DFT results

| Crystal | Symmetry | Theory | Result | observed |
|---|---|---|---|---|
| InAl2 | R-3m | MACE-MPA-0 (machine-learned potential) | Voigt–Reuss–Hill shear modulus 5.69 GPa; Hill Young's modulus E_H 16.33 GPa; elastic modulus C11 49.17 GPa; elastic modulus C12 41.49 GPa; elastic modulus C13 38.09 GPa; elastic modulus C33 51.37 GPa | - |
| V5Pd | Cmmm | PET-OMAD-S (machine-learned potential) | Voigt–Reuss–Hill shear modulus 66.38 GPa; Hill Young's modulus E_H 178.3 GPa; Poisson's ratio from the Hill-averaged bulk and shear moduli 0.343; polycrystalline longitudinal elastic wave velocity v_l 6.044 km/s; transverse sound velocity v_t of the polycrystalline aggregate 2.956 km/s; Debye temperature from elastic wave velocities 418.8 K | - |
| LuScSe2BrCl | Pmm2 | SevenNet-l3i5+D3(BJ) (machine-learned potential) | Voigt–Reuss–Hill shear modulus 15.17 GPa; Hill Young's modulus E_H 38.91 GPa; Poisson's ratio from the Hill-averaged bulk and shear moduli 0.283 | - |
| CsScCdBr6 | P312 | DFT-LDA | Voigt–Reuss–Hill shear modulus 5.22 GPa; Hill Young's modulus E_H 14.24 GPa; elastic modulus C11 29.52 GPa; elastic modulus C12 15.82 GPa; elastic modulus C13 14.97 GPa | - |
| Ti2Nb2N3 | I4/mmm | PET-OMat-S (machine-learned potential) | Voigt–Reuss–Hill shear modulus 132.8 GPa; Hill Young's modulus E_H 339.2 GPa; elastic modulus C11 478.2 GPa; elastic modulus C12 136.3 GPa; elastic modulus C13 131.4 GPa; elastic modulus C33 524.0 GPa | - |
| MgZnCdSSe2 | Cc | PET-OMat-S+D3(BJ) (machine-learned potential) | Voigt–Reuss–Hill shear modulus 18.49 GPa; Hill Young's modulus E_H 50.01 GPa; frequency of the highest optical mode at Γ in the computed cell 354.1 1/cm; E_mix (ref. MgCd2SSe2 and MgZn2SSe2, both Cmc21) 0.343 meV per atom; Poisson's ratio from the Hill-averaged bulk and shear moduli 0.352; polycrystalline longitudinal elastic wave velocity v_l 4.269 km/s | - |
| scandium orthoaluminate | P2_1/m | rigid-ion Morse (force field) | Voigt–Reuss–Hill shear modulus 71.01 GPa; Hill Young's modulus E_H 186.2 GPa; Poisson's ratio from the Hill-averaged bulk and shear moduli 0.311; polycrystalline longitudinal elastic wave velocity v_l 8.698 km/s; transverse sound velocity v_t of the polycrystalline aggregate 4.551 km/s; Debye temperature from elastic wave velocities 669.2 K | ScAlO3 (Pnma): longitudinal speed of sound = 9.25 km/s (polycrystal, bulk density 4.15 g/cm3); ScAlO3 (perovskite, Pnma): shear modulus = 140 GPa (isotropic aggregate value), transverse speed of sound = 5.72 km/s (isotropic aggregate value) |
| ZnInGaS3Te | P1 | PET-OMAD-S+D3(BJ) (machine-learned potential) | Voigt–Reuss–Hill shear modulus 23.11 GPa; Hill Young's modulus E_H 58.98 GPa; frequency of the highest optical mode at Γ in the computed cell 336.3 1/cm; Poisson's ratio from the Hill-averaged bulk and shear moduli 0.276; polycrystalline longitudinal elastic wave velocity v_l 3.944 km/s; transverse sound velocity v_t of the polycrystalline aggregate 2.194 km/s | - |
| Ag2CuAl6 | P-3m1 | PET-OMAD-S (machine-learned potential) | Voigt–Reuss–Hill shear modulus 33.34 GPa; Hill Young's modulus E_H 88.85 GPa; elastic modulus C11 135.7 GPa; elastic modulus C12 68.25 GPa; elastic modulus C13 60.92 GPa; elastic modulus C33 143.7 GPa | - |
| Zr2PtS4Se2 | P3m1 | rVV10 | Voigt–Reuss–Hill shear modulus 25.67 GPa; Hill Young's modulus E_H 63.78 GPa; elastic modulus C11 133.4 GPa; elastic modulus C12 32.64 GPa; elastic modulus C13 15.44 GPa | - |
| Ti2VC2Si | P-6m2 | PET-MAD-S 1.6 (machine-learned potential) | Voigt–Reuss–Hill shear modulus 116.3 GPa; Hill Young's modulus E_H 287.5 GPa; elastic modulus C11 318.2 GPa; elastic modulus C12 96.25 GPa; elastic modulus C13 137.3 GPa; elastic modulus C33 256.9 GPa | - |
| LiBaAs | P-6m2 | PET-OMAD-S (machine-learned potential) | Voigt–Reuss–Hill shear modulus 20.50 GPa; Hill Young's modulus E_H 51.46 GPa; elastic modulus C11 69.21 GPa; elastic modulus C12 21.81 GPa; elastic modulus C13 17.22 GPa; elastic modulus C33 64.90 GPa | - |
| CoAl5 | P4/mmm | EAM (force field) | Voigt–Reuss–Hill shear modulus 33.73 GPa; Hill Young's modulus E_H 88.99 GPa; elastic modulus C11 142.5 GPa; elastic modulus C12 55.45 GPa; elastic modulus C13 64.97 GPa; elastic modulus C33 94.07 GPa | - |
| TiNbNi8Ga2 | P-1 | PET-OMat-S (machine-learned potential) | Voigt–Reuss–Hill shear modulus 59.28 GPa; Hill Young's modulus E_H 159.8 GPa; frequency of the highest optical mode at Γ in the computed cell 313.7 1/cm; E_mix (ref. TiNi4Ga and NbNi4Ga, both C2/m) 1.029 meV per atom; Poisson's ratio from the Hill-averaged bulk and shear moduli 0.348; polycrystalline longitudinal elastic wave velocity v_l 5.488 km/s | - |
| TiSiO4 | I-4 | rigid-ion Morse (force field) | Voigt–Reuss–Hill shear modulus 34.39 GPa; Hill Young's modulus E_H 93.33 GPa; elastic modulus C11 132.7 GPa; elastic modulus C12 96.50 GPa; elastic modulus C44 52.79 GPa; Poisson's ratio from the Hill-averaged bulk and shear moduli 0.357 | - |
| Lu3InS | Pm-3m | PET-MAD-S 1.6 (machine-learned potential) | Voigt–Reuss–Hill shear modulus 43.39 GPa; Hill Young's modulus E_H 111.1 GPa; elastic modulus C11 188.5 GPa; elastic modulus C12 32.12 GPa; elastic modulus C44 28.61 GPa; Poisson's ratio from the Hill-averaged bulk and shear moduli 0.280 | - |